Task: estimate the PBEsol ΔSCF on r2SCAN+rVV10 geometries result for an Al atom (bonded to 2 C and Cl, and to F of the surface) of intact adsorbed AlMe2Cl on F-terminated Si(100)-(2×1) (one F per dimer atom) (coverage 0.85 per nm²) (remark: not checked against measurements; at best metastable, as a reacted form is lower).
Answer: Al 2p3/2 core-level shift (CLS) referenced to Al coordinated by 2 C and Cl in the free AlMe2Cl molecule -0.99 eV

Q: What does HISS give for a Zn substitutional on Hf in zircon-type hafnium silicate (net spin 1 μB at charge -1 and 0 μB at charge -2) (remark: one charge is never the lowest (negative U); such values missed their lab check)?
A: The reorganization energy in charge state -1, from the optimized geometry of charge state -2 is 1.24 eV, the electron–phonon coupling strength (Huang–Rhys factor) in charge state -1, from the geometry of charge state -2 is 34, the effective phonon frequency ħΩ for charge state -1 in the -1/-2 configuration coordinate diagram is 31 meV, the reorganization energy in charge state -2, from the optimized geometry of charge state -1 is 1.57 eV, the electron–phonon coupling strength (Huang–Rhys factor) in charge state -2, from the geometry of charge state -1 is 40 and the effective phonon frequency ħΩ for charge state -2 in the -1/-2 configuration coordinate diagram is 34 meV.

Q: What does r2SCAN+rVV10 give for the reaction Al(acac)* + F* + Hacac(g) → Al(acac)2* + HF(g) at a top Al atom (originally bonded to 3 F and 3 O) on F-terminated α-Al₂O₃(0001) (10.2 F/nm²) (in a rebuilt form of the surface, 1.37 nm² cell) (remark: not checked against measurements; crowded by its periodic images; the surface has many rebuilt forms, and lower ones may exist)?
A: The ligand-uptake reaction energy is -0.47 eV.

Task: estimate the HSE06 result for a Ni substitutional on Al in zinc-blende aluminum arsenide [F-43m, #216] (in its lowest form at each charge) (remark: not checked against measurements).
Answer: trap level Et − Ev (0/-1) 0.46 eV, linear pressure coefficient of ε(0/-1) − E_VBM 20 meV/GPa and pressure coefficient of the (0/-1) transition level relative to the conduction band, as depth below the CBM -41 meV/GPa

Q: What does PBEsol give for TaC (tantalum carbide) [Fm-3m, #225] (in tension along [111], other stresses relaxed) (remark: the same calculation in r2SCAN missed its lab check; in r2SCAN an instability sets in before the peak)?
A: The ideal tensile strength (first maximum of the true stress) is 85.1 GPa.

Task: estimate the RPBE result for interfacial Ga in the Mo(110)/N-TiN(111) coincidence interface (N-terminated TiN) (one solute atom per 0.98 nm², matched at 14:13 surface cells, rotated by 0.8°, TiN strained by 0.2% and -2.7%) (remark: not checked against measurements; an idealized interface, with no sites tried inside the TiN).
Answer: ΔE_seg for the most stable segregation site, bulk Mo substitutional reference (negative = attractive) -0.24 eV

Q: What does r2SCAN give for an O atom (bonded to 1 In and 3 Zn; 3.54 Å from the defect) at interstitial H (charge +1; as a hydroxyl; nearest metals Ga at 2.3 Å, Zn at 2.3 Å, Zn at 2.7 Å, Ga at 2.8 Å and In at 3.0 Å) in reduced-density amorphous InGaZnO₄ (ρ = 5.53 g cm⁻³) (remark: not checked against measurements; a learned potential made the glass; without the cell's charged background, about 0.2 eV higher per unit of positive charge; with the core hole its sign may differ)?
A: The initial-state contribution to the O 1s binding energy shift from the average over O atoms in the defect-free film is 0.52 eV and the change in the atom's initial-state O 1s binding energy on introducing the defect is 0.40 eV.

Q: What does ωB97M-V/SMD//B3LYP-D4 give for the aqueous oxidation of the Ge-Si bond of GeH3-SiH3 (a cluster model of SiGe) by peracetic acid with HF (3 further explicit waters, etchant at 1 mol/L, its parts already together, one-step oxidation) (remark: this method missed its lab check)?
A: The electronic energy change on forming the reactant complex from the isolated reactants is -21.5 kJ/mol, the electronic energy of the transition state relative to the separated reactants (Ge-O forms, Si-O forms, Ge-Si breaks, O-O breaks and H transfer) is 72.5 kJ/mol and the E_elec(PC) rel. to isolated reactants is -466.1 kJ/mol.

Task: estimate the DD-PBE0 on HSE06 geometries result for the Zr–Zr complex (Zr_Hf–Zr_Hf) in monoclinic hafnium oxide [P2₁/c, #14] (charge -1, spin 1/2, about C1 symmetry, nucleus: Hf with 7 O at 2.05 to 2.25 Å, 5.76 Å from the atom with the most spin) (remark: hardly checked against measurements for such a metal; the isotropic part lacks core polarization).
Answer: Hf-177 isotropic HFCC 13.6 MHz and ¹⁷⁷Hf anisotropic hyperfine parameter b (A∥ = a + 2b) -0.35 MHz

Task: estimate the PBEsol on r2SCAN geometries result for Li diffusion by exchange with a vacancy in Mo₂C (dimolybdenum carbide) [Pbcn, #60] (on Mo's site, paired with a vacancy of Mo, axes a < c < b) (remark: not checked against measurements).
Answer: vacancy–solute binding energy, positive for attraction 0.34 eV

Task: estimate the r2SCAN+rVV10 result for the etch step *RuCl + *Cl → RuCl2(g) (the Ru is an adatom, and takes Cl from the terrace) on RuAl(110) at a terrace Cl density of 4.0 per nm² (1.00 nm² cell) (remark: not checked against measurements; its electronic state is in doubt; r2SCAN+rVV10's magnetism here may be an artefact; the open-shell product is less sure).
Answer: ΔE_rxn including desorption of the products 4.76 eV and E_des (from the most stable adsorbed form found) 4.48 eV

Q: What does r2SCAN give for migration of the In interstitial in TiC (titanium carbide) [Fm-3m, #225] (remark: not checked against measurements)?
A: The Em (3D) is 4.43 eV, the formation energy of the highest transition state for In migration, referenced to bulk In is 13.64 eV, the energy of the true interstitial relative to the lowest-energy configuration, in which it occupies a host site is 3.12 eV and the activation energy for migration as a true interstitial, with no stop on a host atom's site is 1.32 eV.